Simulation summary

Task: estimate the r2SCAN-L result for orthorhombic Ti4NiCu3 in Pmm2, No. 25 (remark: doubtful: it includes the strain energy of another functional's geometry).
Answer: ΔHf -0.19 eV atom⁻¹

Task: estimate the HISS result for a neutral Zn-site vacancy in rhombohedral SrAg2Zn in R3m, No. 160 (32 atoms per supercell).
Answer: electronic DOS in a window of about ±0.4 eV centered on the Fermi energy 0.383 states/eV per atom

Task: estimate the PBEsol+DMFT result for orthorhombic Ti3Pd3GeSi2 in Imm2, No. 44.
Answer: maximum long-time d-shell magnetic moment in the paramagnetic phase 0.042 μ_B and largest instantaneous d-electron local moment 1.605 μ_B

Task: estimate the r2SCAN meta-GGA result for a Pt substitutional on Mn in cubic MnCo2Sn in Fm-3m, No. 225 (1/8 substitution).
Answer: electronic DOS in a window of about ±0.4 eV centered on the Fermi energy 0.535 states/eV per atom, spin polarization ratio near the Fermi energy -6.38 %, total magnetization of the cell 39.67 μ_B and maximum spin magnetic moment on a single atom 3.502 μ_B

Q: What does r2SCAN+SOC give for a neutral Rh-site vacancy in tetragonal RhPd2Cu9 in P4/mmm, No. 123 (48 atoms per supercell, pure elements as reference) (remark: doubtful: it includes the strain energy of another functional's geometry)?
A: The ΔEf is 1.05 eV.

Q: What does DFT-LDA give for the (100) surface of TiMo8 in C2/m (6.0 Å film)?
A: The electron work function is 3.87 eV.

Task: estimate the PBE0 result for a Ti substitutional on Ta in tetragonal Ta2VO6 in P42/mnm, No. 136 (1/8 substitution) (remark: not the ground state).
Answer: total magnetization of the cell 11 μ_B and maximum spin magnetic moment on a single atom 2.232 μ_B

Task: estimate the HSE06 hybrid DFT result for a Ge substitutional on Sn in rhombohedral ZnIn2SnO6 in R3, No. 146 (1/7 substitution) (remark: doubtful: it includes the strain energy of another functional's geometry).
Answer: ΔE_sub -0.02 eV

Q: What does HSE03 give for a sheet of VSn4Se10 in C2/m (1 layer)?
A: The maximum spin magnetic moment on a single atom is 1.733 μ_B.

Q: What does HSE06 hybrid DFT give for the (110) surface of InGa2AlSe6 in C2/c (8.4 Å film)?
A: The E_surf is 0.22 J m⁻².

Task: estimate the N12-SX result for the arsenopyrite-type FeAsTe (100) surface (11.2 Å slab).
Answer: calculated minimum direct band gap 1.655 eV

Q: What does r2SCAN+D3(BJ) give for neutral Cu on the Sc site (9-fold site) in monoclinic Sc2Cu2Si3 in P21/m, No. 11 (28 atoms per supercell)?
A: The electronic DOS in a window of about ±0.4 eV centered on the Fermi energy is 0.242 states/eV per atom.

Q: What does r2SCAN meta-GGA give for neutral Pt on the Y site in tetragonal YPtAg2 in I4/mmm, No. 139 (36 atoms per supercell)?
A: The mean outward relaxation of the nearest neighbours around the defect is -0.071 angstrom and the maximum host-atom displacement is 0.101 angstrom.

Task: estimate the HSE06+D3(BJ) result for a Cu substitutional on Nb in 1T-niobium disulfide in P-3m1, No. 164 (1/9 substitution).
Answer: electronic DOS in a window of about ±0.4 eV centered on the Fermi energy 0.320 states/eV per atom

Task: estimate the rev-vdW-DF2 result for tetragonal Zr2PdAl in P4/mmm, No. 123.
Answer: electronic DOS in a window of about ±0.4 eV centered on the Fermi energy 0.760 states/eV per atom

Q: What does DFT (PBEsol) give for a neutral H interstitial defect in cubic Yb4As3 (in the ytterbium-rich limit, using a cell of 28 atoms)?
A: The ΔEf is 0.51 eV.

Q: What does DD-RSH-CAM give for a Rh substitutional on Co in hexagonal AuCoS2 in P63/mmc, No. 194 (1/8 substitution)?
A: The calculated widest band gap in the vicinity of the Fermi level is 1.641 eV and the calculated HOMO-LUMO energy gap ΔEHL is 1.641 eV.

Q: What does HSE12 give for the tetragonal CdZn4SSe4 (100) surface in I-4m2, No. 119 (4.0 Å slab)?
A: The electron affinity (EA) is 3.03 eV.

Q: What does PBEsol+DMFT give for hexagonal HfPdSi in P-62m, No. 189?
A: The maximum long-time d-shell magnetic moment in the paramagnetic phase is 0.018 μ_B, the largest instantaneous d-electron local moment is 0.799 μ_B and the quasiparticle mass renormalisation is 1.009.

Task: estimate the r2SCAN meta-GGA result for a neutral Sr-site vacancy in rhombohedral SrPtAuIn in R3m, No. 160 (32 atoms per supercell).
Answer: mean outward relaxation of the nearest neighbours around the defect -0.033 angstrom and maximum host-atom displacement 0.257 angstrom

Q: What does DFT (PBEsol) give for an Al substitutional on Ga (site 2 of 2) in langasite-type La3Ga5SnO14 (1/10 substitution)?
A: The calculated widest band gap in the vicinity of the Fermi level is 3.478 eV and the calculated HOMO-LUMO energy gap ΔEHL is 3.478 eV.
Experiment gives undoped La3Ga5SnO14 (langasite family, P321) a band gap of 4.6 eV.

Q: What does HSE06 hybrid DFT give for a Fe substitutional on Cu (site 1 of 2) in orthorhombic Cu3AsS4 (1/12 substitution)?
A: The ΔE_sub is 0.05 eV.

Task: estimate the PBEsol+DMFT result for a Mn substitutional on Cd in rhombohedral cadmium cyanamide in R-3m, No. 166 (1/13 substitution).
Answer: maximum long-time d-shell magnetic moment in the paramagnetic phase 4.782 μ_B and largest instantaneous d-electron local moment 4.805 μ_B

Task: estimate the TM result for an Ag substitutional on Pt in tetragonal PtNiAl2 in I-4m2, No. 119 (1/9 substitution) (remark: doubtful: it includes the strain energy of another functional's geometry).
Answer: ΔE_sub 1.91 eV

Task: estimate the MS1 result for the cubic HfRu2Ge (110) surface in Fm-3m, No. 225 (8.8 Å slab).
Answer: electronic DOS in a window of about ±0.2 eV centered on the Fermi energy 0.455 states/eV per atom

Task: estimate the HSE03 result for the hexagonal Mg2RhSi (10-10) surface in P63/mmc, No. 194 (10.8 Å slab) (remark: doubtful: it includes the strain energy of another functional's geometry).
Answer: E_surf 1.67 J m⁻²

Task: estimate the PET-OMat-S (machine-learned potential) result for rhombohedral La2NiTiO6 in R-3, No. 148 (remark: not the ground state; without LO-TO splitting).
Answer: ω_max(Γ) 701 cm-1

Task: estimate the DFT-LDA result for a neutral Zn-site vacancy in trigonal MgZn2O3 in P-3m1, No. 164 (24 atoms per supercell, pure elements as reference) (remark: doubtful: it includes the strain energy of another functional's geometry).
Answer: ΔEf 5.03 eV

Q: What does r2SCAN+SOC give for the tetragonal La2AgCu (110) surface in P4/mmm, No. 123 (5.2 Å slab)?
A: The electronic DOS in a window of about ±0.2 eV centered on the Fermi energy is 1.347 states/eV per atom.

Task: estimate the HSE03 result for trigonal Mn2SnF6 in P-31m, No. 162.
Answer: maximum spin magnetic moment on a single atom 4.469 μ_B

Task: estimate the DFT (PBEsol) result for the tetragonal Ti2TaNbC4 (110) surface in P4mm, No. 99 (6.6 Å slab).
Answer: electron work function 3.83 eV

Q: What does r2SCAN+D3(BJ) give for a neutral Hf self-interstitial in triclinic HfTa2Pt2S10 in P-1, No. 2 (30 atoms per supercell)?
A: The electronic DOS in a window of about ±0.4 eV centered on the Fermi energy is 0.259 states/eV per atom.